compound & symmetry & method & result \\
\hline
BiMn2Cl8 & P-1 & HSE06 & theoretical monolayer band gap 0.57 eV \\
Cd3ZnBr8 & R-3m & HSE06 & theoretical monolayer band gap 4.61 eV \\
Ca(PF6)2 & P-4m2 & HSE06 & theoretical monolayer band gap 10.53 eV \\
MoSe2 & R3m & r²SCAN+rVV10 & theoretical monolayer band gap 1.56 eV \\
La2OI3 & C2/m & r²SCAN+rVV10 & theoretical monolayer band gap 0.97 eV; theoretical minimum direct band gap of the monolayer 1.08 eV; theoretical energy gap of an isolated layer including spin–orbit effects 0.97 eV \\
FeTaTe2 & P2_1/c & r²SCAN+rVV10 & theoretical monolayer band gap 0.00 eV \\
MnC10O2N8H8 & P-1 & HSE06 & theoretical monolayer band gap 2.60 eV \\
GeI2 & R-3m & r²SCAN+rVV10 & theoretical monolayer band gap 2.42 eV; theoretical minimum direct band gap of the monolayer 2.76 eV; theoretical energy gap of an isolated layer including spin–orbit effects 2.29 eV \\
InSe3 & P1 & r²SCAN+rVV10 & theoretical monolayer band gap 1.18 eV; theoretical minimum direct band gap of the monolayer 1.18 eV \\
PaTiCl6 & C2/m & HSE06 & theoretical monolayer band gap 2.32 eV \\
SrH4P2O6 & P-1 & HSE06 & theoretical monolayer band gap 6.78 eV \\
Bi2Se2S & R3m & HSE06 & theoretical monolayer band gap 1.58 eV \\
BaRe2O8 & P-3m1 & HSE06 & theoretical monolayer band gap 5.95 eV \\
C6H10N8O12Sr & C2/c & HSE06 & theoretical monolayer band gap 3.55 eV \\
Ce2ScI6 & C2/m & r²SCAN+rVV10 & theoretical monolayer band gap 0.22 eV; theoretical minimum spin-conserving direct band gap of the monolayer 0.29 eV; theoretical energy gap of an isolated layer including spin–orbit effects 0.21 eV \\
CaSn2F6 & P-1 & HSE06 & theoretical monolayer band gap 4.96 eV \\
Zr2AsSe6 & C2/m & r²SCAN+rVV10 & theoretical monolayer band gap 0.00 eV \\
Pd3P2S8 & P-3m1 & HSE06 & theoretical monolayer band gap 3.00 eV \\
NaMn3Cl8 & C2/m & HSE06 & theoretical monolayer band gap 1.12 eV \\
PbIn2F4 & I4/mmm & HSE06 & theoretical monolayer band gap 3.38 eV \\
RhAsCl2 & P3m1 & HSE06 & theoretical monolayer band gap 2.77 eV \\
YAt3 & C2/m & HSE06 & theoretical monolayer band gap 3.34 eV \\
C & R-3m & HSE06 & theoretical monolayer band gap 1.49 eV \\
NbO2Cl & Pnma & r²SCAN+rVV10 & theoretical monolayer band gap 2.82 eV; theoretical minimum direct band gap of the monolayer 2.87 eV \\
C16H6O8Pb2 & C2/m & HSE06 & theoretical monolayer band gap 3.29 eV \\
InSeBr & C2/m & r²SCAN+rVV10 & theoretical monolayer band gap 2.65 eV; theoretical minimum direct band gap of the monolayer 2.68 eV \\
C6H14Cl2Na2O9S2 & C2/c & HSE06 & theoretical monolayer band gap 6.79 eV \\
PbCd2Br6 & C2/m & HSE06 & theoretical monolayer band gap 4.24 eV \\
NbTe2 & P-6m2 & r²SCAN+rVV10 & theoretical monolayer band gap 0.09 eV; theoretical minimum spin-conserving direct band gap of the monolayer 0.69 eV; theoretical energy gap of an isolated layer including spin–orbit effects 0.00 eV \\
Ge2O3 & R-3 & HSE06 & theoretical monolayer band gap 5.03 eV \\
CoPdTe4 & P2/m & r²SCAN+rVV10 & theoretical monolayer band gap 0.00 eV \\
SnSe2 & P-3m1 & HSE06 & theoretical monolayer band gap 1.47 eV \\